Within RPBE//rev-vdW-DF2, the formation of 2 CCC* from open-chain C6* on NbSi2(10-12) with Si termination (chain-C6: a chain of bare carbon atoms) (remark: not checked against measurements; the surface itself rearranges) is found to have a reaction energy (each species adsorbed separately) of -0.44 eV.
Within HSE06 ΔSCF on r²SCAN+rVV10 geometries, a Zr atom (bonded to 4 N, and to 3 O of the surface) of intact adsorbed Zr(NEtMe)4 on clean α-Al2O3(0001) surface (coverage 0.73 per nm²) (remark: its lab check passed, but had no case like this; its calibration, in a metal, may not carry over; less sure for a transition metal in a compound) is found to have a core-level Zr 3d5/2 binding energy (from the vacuum level of the adsorbate-free surface, calibrated to one measured line) of 187.01 eV.
Within dielectric-dependent range-separated hybrid r²SCAN, Be substituting for Sn in free-standing monolayer 1T-SnS2 (remark: the same atoms are lower as another defect; such values missed their lab check) is found to have a transition level above valence band (+2/+1) of 1.27 eV, a transition level below conduction band (+2/+1) of 2.32 eV, a transition level relative to the vacuum level (+2/+1) of -6.76 eV, a transition level above valence band (+1/0) of 1.43 eV, a transition level below conduction band (+1/0) of 2.16 eV and a transition level relative to the vacuum level (+1/0) of -6.60 eV.
ZrO2, tetragonal, S.G. P42/nmc, N on 6.25% of anion sites, compensating O vacancies on 3.12% of O sites (stress-free, Zr32O58N4 cell) was studied in DFT (PBEsol) (remark: the same calculation in r2SCAN+rVV10 missed its lab check; the polar phase is strongly distorted; a more distorted form of the stress-free polar phase is lower), where its energy relative to the polar Pca21 phase equals -20.4 meV per formula unit.
Within transition-state theory on optB88-vdW//r²SCAN+rVV10, bis(cyclopentadienyl)dimethylhafnium adsorbed on a full inhibitor layer of butanal (bound by butanal → C4H7O* + ½ H2; 4.0 per nm²), less one molecule per cell, on clean W(110) surface (1.48 nm² cell) (remark: not checked against measurements; with estimated vibrations) is found to have a Arrhenius activation energy of molecular desorption (250 °C) of 0.94 eV, a log10 of the rate constant of molecular desorption in s⁻¹ (150 °C) of 6.6, a log10 of the rate constant of molecular desorption in s⁻¹ (250 °C) of 8.8 and a log10 of the rate constant of molecular desorption in s⁻¹ (350 °C) of 10.2.
rutile-phase TiO2 ((111) film strained 25% of the way to the lattice of MoO2, space group C2/c, the ideal rutile cell's axes a ≤ b) was studied in DFT-LDA (remark: not checked against measurements), where its lattice constant a equals 4.588 Å, its lattice constant b equals 4.588 Å, its lattice constant c equals 2.909 Å, its volume per formula unit equals 30.61 Å³ and its largest deviation of a cell angle from 90° equals 0.7 degrees.
Within a mean-field microkinetic model on optB88-vdW//rev-vdW-DF2 (worse than guessing on published processes), thermal ALD of Ru on Ru(10-15) from RuCp2, then O3, then H2 (doses: 10 Pa for 2 s then 100 Pa for 10 s then 100 Pa for 10 s, with 5 s purges) (remark: this model missed its lab check; every site acts as a step edge in the model; the precursor already loosens a ligand as it lands; the model has no sink for the precursor's carbon, so any that stays limits growth; no growth of Ru; that may be false, as this functional puts deposition too far uphill) is found to have a net Ru growth per cycle (100 °C) of 0.00 atoms/nm².
Within RPBE + dilute-defect thermodynamics, Al vacancy in Al3Zr [I4/mmm] (the 4c Al site, D023 structure) (remark: not checked against measurements) is found to have an effective formation energy at low temperature (stoichiometric crystal) of 1.55 eV.
Within r²SCAN+rVV10//rev-vdW-DF2, CH3C(ads) → CH3(ads) + C(ads) on Si-terminated Mo3Si(110) (remark: the same calculation in rev-vdW-DF2 missed its lab check) is found to have an activation barrier from the adsorbed reactant of 1.89 eV.
gaseous SnH2(CF3)⁺ (singlet, cation of: dihydrido(trifluoromethyl)tin) was studied in ωB97X-D3(BJ), where its zero-point energy equals 0.728 eV, its lowest harmonic wavenumber equals 68 cm-1 and its highest harmonic wavenumber equals 2081 cm-1.
L12 Al3Sc Σ5 (210)[001] STGB containing Ni substituted for Al (2.68 solute atoms per nm²) was studied in PBEsol + Landauer transport (remark: the same calculation in r2SCAN missed its lab check on pure metals' clean boundaries; may not be converged), where its specific resistance added to the clean boundary's equals 0.88 fΩ m², its specific resistance equals 2.36 fΩ m², its mean electron reflection probability equals 57.7 % and its Landauer conductance per area equals 0.2447 ×10¹⁵ S/m².
A Ga atom (bonded to 5 O; 4.00 Å from the defect) at interstitial H (charge +1; as a hydroxyl; nearest metals Zn at 2.4 Å, In at 2.4 Å, Zn at 2.6 Å, Ga at 2.7 Å and Zn at 2.9 Å) in non-crystalline In–Ga–Zn oxide with [In]:[Ga]:[Zn] = 2:2:1 was studied in r2SCAN meta-GGA (remark: not checked against measurements; a learned potential made the glass; without the cell's charged background, about 0.2 eV higher per unit of positive charge; with the core hole its sign may differ), where its initial-state Ga 1s binding-energy shift (relative to its element's mean in the defect-free film) equals -0.28 eV and its initial-state Ga 1s binding-energy shift (relative to the same atom without the defect) equals -0.09 eV.